Computed values

crystal; space group; system; functional; remark; result; experiment
RuAl3; P63/mmc; -2% biaxial strain in the (11-20) plane; PBEsol+DMFT; -; "maximum PM-phase persistent d-shell moment 0.037 μB; maximum short-time (τ = 0) d-shell moment 1.347 μB; m*/m_band 1.049"; -
Ag2GeS2Te; #44; under +4.5% shear between [001] and [100]; hybrid DFT (HSE06); -; "computed direct band gap 1.071 eV; energy relative to the unstrained structure 3.168 meV/atom; shearing stress 0.865 GPa"; -
Cu5PtCo; #160; +1.2% equibiaxial strain in (0001); DFT (r2SCAN); -; volume 12.4 Å3/atom; -
Zr2HfN; #71; -; DFT (r2SCAN); -; "length of lattice vector a 3.353 angstrom; cell length b 4.369 angstrom; length of lattice vector c 9.876 angstrom; density ρ 8.607 g cm⁻³; mean distance to the closest neighbouring atom 2.228 angstrom; smallest first-neighbour distance of zirconium 2.271 angstrom"; -
MoBiN3; #40; uniaxial [100] strain of +2%; vdW-DF3-opt2; -; electron effective mass 0.37 mₑ; -
Ti2FeS4; #227; 2 GPa; DFT-PBEsol; -; "DOS within ~0.4 eV of E_F 0.854 states/eV per atom; largest atomic spin magnetic moment 2.358 μB"; -
Y3SiN; Cmcm; -; PET-OMat-S (machine-learned potential); -; "Hill shear modulus 44.92 GPa; VRH Young's modulus 113.7 GPa; Hill-averaged Poisson ratio 0.265; longitudinal acoustic velocity (polycrystalline average) 5.361 km/s; transverse wave speed c_T in a polycrystalline solid 3.030 km/s; Debye characteristic temperature from elastic data 363.9 K"; -
Sc8AsP3Sb4; #139; -; PBEsol+SOC; -; volume 21.6 Å3/atom; -
SrMnZn3; Pm-3m; -; hybrid DFT (HSE06); not the ground state; formation energy per atom 0.16 eV per atom; -
In4S3Se2Te; #8; -; rev-vdW-DF2; -; formation energy per atom -0.49 eV per atom; -
SnTiS2Se2; #12; under biaxial strain of +1.6% in the (100) plane, other dimensions fixed; r²SCAN+rVV10; -; "DOS within ~0.2 eV of E_F 0.203 states/eV per atom; energy relative to the unstrained structure 5.263 meV/atom; half-trace of the in-plane stress tensor (compression negative) 2.192 GPa"; -
Pb2ZrSnO6; P4mm; on the lattice of Pb2ZrTiO6; DFT-PBEsol; without LO-TO splitting; highest optical phonon frequency at Γ 723 cm-1; -
Ag5Ni; #65; -; DFT-PBEsol; -; lowest Γ-point phonon frequency excluding acoustic modes (imaginary reported as negative) 99.68 cm-1; -
cubic TiSrO3; #221; under +4.5% shear between [001] and [110]; hybrid DFT (HSE06); -; computed E_gap 3.19 eV; unstrained TiSrO3 (Pm-3m): band gap = 3.2 eV (bulk)
Ti3Nb3Pb2; R32; -; MS0; -; "spectral reflectance at 589 nm 56.74 %; index of refraction n for 589 nm light 3.172; extinction coefficient κ (λ = 589 nm) 3.453; index of refraction n for 193 nm light 1.873; extinction coefficient κ (λ = 193 nm) 2.384"; -
Sn3Cu2Au; #194; -; hybrid DFT (HSE06); doubtful: it includes the strain energy of another functional's geometry; formation energy per atom -0.07 eV per atom; -